Simulation summary

Task: estimate the r2SCAN result for PdAg3 in Pm-3m.
Answer: volume 16.6 Å³ per atom

Q: What does r2SCAN give for monoclinic Co3Pt7 in C2/m?
A: The states at Fermi level with spin-orbit coupling is 0.83 per eV per atom and the cohesive energy with spin-orbit coupling is 5.10 eV/atom.

Task: estimate the r2SCAN shifted to the HSE06 gap result for monoclinic strontium metaniobate.
Answer: refractive index at 589 nm (along b) 2.13, refractive index at 589 nm (at 16° from c) 2.20 and refractive index at 589 nm (at 16° from a) 2.25

Task: estimate the r2SCAN+rVV10 result for trigonal V5Te8 in P-3m1.
Answer: states at Fermi level with spin-orbit coupling 0.71 per eV per atom

Task: estimate the r2SCAN+U result for tetragonal Mg30CoCrO32 in P4/mmm.
Answer: mean Bader charge (Mg) 1.74 e, mean Bader charge (Co) 0.72 e, mean Bader charge (Cr) 1.79 e and mean Bader charge (O) -1.71 e

Task: estimate the r2SCAN + spin-orbit coupling result for triclinic Te17Se12 in P1.
Answer: valence spin splitting 94 meV and conduction spin splitting 64 meV

Q: What does r2SCAN give for orthorhombic La4CoInBi in Cmcm?
A: The mean interband ε2 from 800 to 2500 nm is 29.

Q: What does r2SCAN give for Y4S3 in C2/m?
A: The width of hyperbolic range is 0.00 eV and the mean interband ε2 from 800 to 2500 nm is 31.

Task: estimate the r2SCAN+rVV10 result for Pt2GeO6 in C2/m.
Answer: hole density of states mass 5.0 m_e, effective density of valence states at 300 K 2.8e+20 per cm³ and distance to the next valence band 0.61 eV

Q: What does HSE06 give for monoclinic TlNpBr6 in C2/m?
A: The calculated least direct gap is 1.86 eV.

Task: estimate the r2SCAN result for Ca3CrN4 in Pmn21 (remark: elastically unstable).
Answer: elastic constant (C11) 137 GPa, elastic constant (C12) 104 GPa, elastic constant (C13) 67.9 GPa, elastic constant (C22) 148 GPa, elastic constant (C23) 65.8 GPa and elastic constant (C33) 111 GPa

Q: What does r2SCAN+U give for monoclinic Ca2PuO5 in C2/c?
A: The mean Bader basin volume (Ca) is 12.4 Å³, the mean Bader basin volume (Pu) is 14.0 Å³ and the mean Bader basin volume (O) is 16.2 Å³.

Task: estimate the r2SCAN result for tetragonal LaEuCuO4 in I4mm.
Answer: hole mass (in the ab plane) 0.88 m_e

Q: What does r2SCAN+rVV10 give for ZnAlSn2As4 in I-42m?
A: The nearest neighbours (Al–As) is 2.47 Å, the nearest neighbours (Zn–As) is 2.47 Å and the nearest neighbours (Sn–As) is 2.66 Å.

Task: estimate the r2SCAN result for monoclinic Ca2Zn in C2/m.
Answer: energy of formation -0.16 eV per atom

Task: estimate the r2SCAN result for orthorhombic Ba5Pt2In in Immm.
Answer: unscreened plasma energy of free electrons 2.40 eV, least unscreened plasma energy over polarisations 2.16 eV, lowest plasmon 2.63 eV, width of clear window above plasmon 0.00 eV, plasmonic quality −ε1/ε2 at 633 nm 0.39 and sunlight absorbed by an opaque piece 49 %

Task: estimate the r2SCAN result for MgHf6In in P4/mmm.
Answer: unscreened plasma energy of free electrons 2.68 eV, lowest plasmon 14.28 eV, plasmonic quality −ε1/ε2 at 633 nm 0.13, sunlight absorbed by an opaque piece 39 %, daylight through a 10 nm film 22 % and width of hyperbolic range 0.00 eV

Task: estimate the r2SCAN result for orthorhombic BaNi5Ge2 in Immm.
Answer: reflectance (450 nm) 52 %, reflectance (550 nm) 54 %, reflectance (633 nm) 59 % and reflectance (650 nm) 60 %

Task: estimate the r2SCAN result for rhombohedral Ba4SrCa2 in R-3m.
Answer: electrons per atom (filled shells, Ba 5p) 6.0 and band centre from the Fermi level (filled shells, Ba 5p) -14.61 eV

Q: What does r2SCAN give for α-chromia?
A: The mean spins with what they induce (Cr) is 2.85 μB.

Q: What does r2SCAN give for tetragonal Y2Re3Si5 in P4/mnc (remark: metallic, and in good metals electrons carry most of the heat)?
A: The bulk over shear modulus is 1.81, the longitudinal sound speed is 5.86 km/s, the transverse sound speed is 3.30 km/s, the mean sound speed is 3.67 km/s, the Debye temperature is 429 K and the minimum lattice thermal conductivity is 1.1 W/(m K).

Q: What does r2SCAN+rVV10 shifted to the HSE06 gap give for triclinic C8H9FN6O in P-1?
A: The refractive index at long wavelengths is 1.79, the electronic permittivity is 3.19, the refractive index at 589 nm is 1.84, the birefringence at long wavelengths is 0.453, the birefringence at 589 nm is 0.512 and the Abbe number is 21.

Task: estimate the r2SCAN result for Ba3MgIn3 in C2/m.
Answer: field gradient Vzz (Mg) 0.54 ×10²¹ V/m², field gradient's asymmetry (Mg) 0.24, quadrupole coupling size (Mg) 2.59 MHz and highest NQR line (Mg) 0.769 MHz

Task: estimate the r2SCAN+rVV10 result for C2H8Mn2N2Se2 in Pbca.
Answer: electrons per atom (filled shells, C 2p) 2.9, band centre from the valence band top (filled shells, C 2p) -6.65 eV, electrons per atom (filled shells, Se 4p) 5.1 and band centre from the valence band top (filled shells, Se 4p) -2.10 eV